rev-vdW-DF2 run on loss of SiI from adsorbed cyclo[C(CH2CH3)(SiI)CHCHCHCH] to give EtCp(ads) and SiI(ads) on IrSi(011) terminated by silicon (cell setting b < a < c) (remark: not checked against measurements; an adsorbate has partly split) finished: Δ_rE for separately adsorbed species = 0.22 eV
ωB97M-V/SMD//B3LYP-D4 run on the aqueous cleavage of the In-O bond of In(OH)2(H2O)-OIn(OH)2(H2O) (a cluster model of In2O3) by HO2⁻ (keeping its O-O bond), 3 further explicit waters, etchant at 1 mol/L, a path on which the metal first binds the new group (remark: this method missed its lab check; the metal has fewer neighbors than in many solids, so may react far more easily than its film; the metal may hold too few waters; ωB97M-V's barriers on metals are below measured ones; forms with a further bridge, which can be much lower, were left out) finished: gas-phase electronic term ΔE‡_gas of the Gibbs energy of activation at 25 °C = 59.2 kJ/mol, implicit-solvent correction to the activation free energy at 25 °C = -19.4 kJ/mol, ZPE correction to the activation free energy at 25 °C = -1.5 kJ/mol, thermal enthalpy correction to ΔG‡ (excluding ZPE) at 25 °C = -2.3 kJ/mol, entropic contribution (−TΔS‡) to the Gibbs free energy of activation at 25 °C = 4.1 kJ/mol
transition-state theory on optB88-vdW//r2SCAN+rVV10 run on W(110) (clean surface), reaction AlMe2(OiPr) → AlC4H10O* + CH3* (AlMe2(OiPr) = isopropoxodimethylaluminium) at a full inhibitor layer of butanethiol (bound by BuSH → C4H9* + S* + ½ H2; 2.7 per nm²), 1.48 nm² supercell, gas pressure 10 Pa (remark: not checked against measurements; from a constrained structure, not a true saddle; the inhibitors move aside, over an unknown barrier; the top may be a constrained point on the way into the layer; with estimated vibrations) finished: activation energy for reaction out of the adsorbed state from the Arrhenius equation at 250 °C = 0.56 eV, log10[k(250 °C)/s⁻¹] for the adsorbed precursor state reacting = 8.1, log10 k_r (reverse reaction, k_r in s⁻¹) at 250 °C = 0.8, log10 of the forward turnover frequency in s⁻¹ at 250 °C, neglecting the reverse reaction = 0.2
DFT-PBEsol run on Pca2₁ ZrO2 with 6.25% Al on cation sites, compensated by vacancies on 1.56% of O sites, (001) film, +1% biaxial strain, Zr30Al2O63 SQS cell, single domain, axis 1 = long axis, axis 3 ∥ P (fluorite reference) (remark: not checked against measurements) finished: piezoelectric constant e33 = -1.41 C/m², piezoelectric constant e31 = -1.37 C/m², piezoelectric constant e32 = -1.79 C/m², piezoelectric constant e15 = -0.24 C/m², piezoelectric constant e24 = 1.08 C/m²
CCSD(T)//ωB97X-D3(BJ) run on process e⁻ + SiH(OSiH3) → SiH⁻ + SiH3O (DEA, gas phase) (remark: not checked against measurements) finished: minimum energy thermochemically required for the reaction at 0 K = 4.09 eV
r2SCAN with semicore states run on amorphous In-Zn oxide (In:Zn = 1:1), O atom (bonded to 1 In and 3 Zn at 1.94 to 2.17 Å), defect-free, quenched sample 4 (remark: such values missed their lab check; a learned potential made the glass) finished: C_Q(¹⁷O) = 3.61 MHz
harmonic transition-state theory on RPBE//rev-vdW-DF2 run on Cl-transfer step from adsorbed AlCl3 to the Rh(211) surface, AlCl3* → AlCl2* + Cl* (remark: it probably has a faster way to split) finished: decadic logarithm of the forward rate coefficient in s⁻¹ at 200 °C = 12.2, decadic logarithm of the forward rate coefficient in s⁻¹ at 300 °C = 12.2, decadic logarithm of the forward rate coefficient in s⁻¹ at 400 °C = 12.3, log10(k_rev/s⁻¹) at 300 °C, per site at unit coverages = 8.2, common logarithm of the reaction probability per molecule striking the surface from the gas at 300 °C = 0.0
transition-state theory on RPBE with r2SCAN+rVV10's prefactor run on isolated Ir adatom on Cu(100) under 1.5% biaxial compressive strain (remark: not checked against measurements) finished: hopping rate per path in the easiest direction at 25 °C = 3.8e-06 s⁻¹, hopping rate per path in the easiest direction at 100 °C = 0.015 s⁻¹, hopping rate per path in the easiest direction at 250 °C = 190 s⁻¹, hopping rate per path in the easiest direction at 400 °C = 35000 s⁻¹
optB88-vdW//rev-vdW-DF2 run on the reaction CH2N* → HCN* + H* on Si-terminated TaSi2(10-12) (remark: the same calculation in rev-vdW-DF2 missed its lab check; the surface itself rearranges) finished: activation barrier relative to the adsorbed reactant = 1.50 eV
RPBE on r2SCAN+rVV10 geometries run on one palladium atom on free-standing monolayer 1H-MoS2 with a vacancy of one molybdenum and three of its sulfur neighbours (cut from the upper face) (remark: the same calculation in r2SCAN+rVV10 missed its lab check) finished: binding energy at the global-minimum site with respect to the free atom, positive if bound = 3.74 eV, transition-state energy for penetration relative to the free atom = -2.98 eV, most favorable site energy, adatom on the perfect sheet as reference = -2.22 eV, transition-state energy for passing through the sheet, relative to an adatom on the pristine sheet = -1.46 eV
optB88-vdW//rev-vdW-DF2 run on MoOCl4 on O/Mo(110) at an O precoverage of 6.2 atoms/nm², slab area 1.12 × 10⁻¹⁴ cm² per cell (remark: the same calculation in rev-vdW-DF2 missed its lab check on clean surfaces; an adsorbed state may be short-lived; it may split as it lands) finished: E_ad (negative = bound) = -4.85 eV, change in adsorption energy relative to the clean surface (positive = weaker binding) = 1.13 eV
optB88-vdW//r2SCAN+rVV10 run on OH-terminated amorphous Al2O3 (7.2 OH nm⁻²), reaction O-H* + SiPh(OMe)3 → O-SiPh(OMe)2* + MeOH (SiPh(OMe)3 = trimethoxy(phenyl)silane), 2.22 nm² of surface per supercell (remark: r2SCAN+rVV10 missed its lab check on barriers; a higher saddle may lie on the way; a lower path may exist; an unconfirmed saddle; one patch of a glass that a learned potential made; the saddle may be that of another motion; the slab has a lower form) finished: E_a from the adsorbed state = 0.40 eV, transition-state energy referenced to the reactants at infinite separation = -1.43 eV
r2SCAN+rVV10 run on La,Ta-codoped polar orthorhombic ZrO2 (Pca2₁) with 6.25% La and 6.25% Ta on the cation sites, (001) film, ε_xx = ε_yy = 0%, single SQS cell (Zr28La2Ta2O64) (remark: not checked against measurements) finished: mean strain-clamped static permittivity, electronic plus ionic = 27.0, ε_⊥ (static, normal to the film plane, fixed strain) = 29.2, orientationally averaged ε_∞ = 5.07, κ along the long axis a (static, fixed strain) = 22.7, static dielectric tensor component ε_22 at constant strain = 29.2, static relative permittivity ε_r along the polar c-axis at constant strain = 29.2
DFT-r2SCAN run on α-aluminium fluoride [#167], carbon-for-aluminum substitution (remark: the spin is unsure) finished: C site-projected magnetic moment inside the PAW augmentation sphere, defect charge -2 = 0.49 μ_B, C site-projected magnetic moment inside the PAW augmentation sphere, defect charge -3 = 0.93 μ_B
optB88-vdW//rev-vdW-DF2 run on the reaction Ti(N(CH3)2)* → Ti* + N(CH3)2* on Si/Ti-terminated C54-TiSi2(131) (axes a < b < c) (remark: the same calculation in rev-vdW-DF2 missed its lab check) finished: activation barrier relative to the adsorbed reactant = 1.11 eV
PBEsol + defect scattering theory run on Nb (niobium) [#229], substitutional molybdenum finished: residual resistivity increase per at.% of defects, dilute limit = 0.434 μΩ cm per at.%
transition-state theory on HSE06-D3(BJ)//r2SCAN+rVV10 run on amorphous SiO2 with 4.1 F per nm², butanethiol adsorbed, 1.45 nm² cell, gas at 10 Pa (remark: not checked against measurements; one patch of a glass that a learned potential made; the slab has a lower form) finished: log10(θ) at adsorption-desorption equilibrium for the intact molecule, 250 °C, reactions ignored = -6.8
scalar-relativistic Hartree-Fock run on an isolated pair of neutral Mo and Au atoms, lowest electronic state found, relative to the separate atoms (remark: not checked against measurements) finished: potential energy of interaction with the atoms 2.4 Å apart = 0.073 eV
r2SCAN on r2SCAN+rVV10 geometries run on slab model of the tetragonal Hf0.5Zr0.5O2 (101) surface (P42/nmc, free-standing, 5 cation layers), uncapped, strained +1.5% along both in-plane axes, Hf and Zr each occupying every other cation plane, face indexed on a 3.6 × 3.6 × 5.2 Å lattice (remark: not checked against measurements; it may have no barrier to the lower form; only metastable) finished: surface energy per unit area (mean of both faces, relative to the equally strained crystal) = 1.34 J/m2, E − E_bulk(monoclinic P21/c, unstrained) = 507.4 meV per cation, vacuum level on the side the polarization points toward minus that on the opposite side = -0.07 eV
RPBE on r2SCAN+rVV10 geometries run on one iron atom on free-standing monolayer 1H-WSe2 with a vacancy of one tungsten and three of its selenium neighbours (cut from the upper face) (remark: not checked against measurements; the top is a crossing of two electronic states; assumes that the spin changes freely; leaving the opening costs more) finished: ΔE‡ for downward passage through the sheet, relative to the landing site on the upper face = 0.15 eV, penetration barrier from below, relative to the landing site = 0.13 eV
DFT-HSE06 run on substitutional N at the O site in low-density amorphous InGaZnO4 (ρ = 4.75 g/cm³), at an O site with original In–O bond lengths of 2.11, 2.14 and 2.26 Å (remark: a learned potential made the glass; not checked against measurements, and a related check on crystals missed; a single hole may be bound too weakly; one site in one model) finished: donor ionization energy (+/0) = 1.04 eV, E_c − ε(0/−) = 0.67 eV, ε(+/0) − E_v = 1.72 eV, acceptor ionization energy (0/−) = 2.09 eV
transition-state theory on r2SCAN+rVV10 run on Co native oxide surface model: wurtzite CoO(0001), 5.7 OH/nm², all bridging, reaction O-H* + HfCl4 → O-HfCl3* + HCl, 1.40 nm² supercell, gas pressure 10 Pa (remark: not checked against measurements; other bonds change too; with estimated vibrations) finished: Arrhenius-form activation energy for release of the gaseous product from the surface at 250 °C = 0.33 eV, log10(A_des / s⁻¹) for the gaseous product at 250 °C = 15.9, decadic logarithm of the rate constant for release of the gaseous product from the surface in s⁻¹ at 250 °C = 12.7
ωB97M-V/SMD//B3LYP-D4 run on second transition state (TS2) for breaking the Si-N bond of the Si3N4 model cluster Si(NHSiH3)(NH2)2-NHSiH3 with H3PO4 in water, 3 further explicit waters, etchant at 1 mol/L, associative path; at this point: 2 H transfers finished: Si–N(leaving group) Wiberg bond index = 0.62, IAO charge on the central Si atom = 1.71 e, q_IAO(leaving N) = -1.08 e
rev-vdW-DF2 run on reaction Al(CH3CH(CH2)CH3)2(CH3CH(CH3)O)* → Al(CH3CH(CH2)CH3)(CH3CH(CH3)O)* + CH3CH(CH2)CH3* on Al-terminated γ-TiAl(110) (remark: this method puts whole depositions too far uphill) finished: Δ_rE for separately adsorbed species = -0.13 eV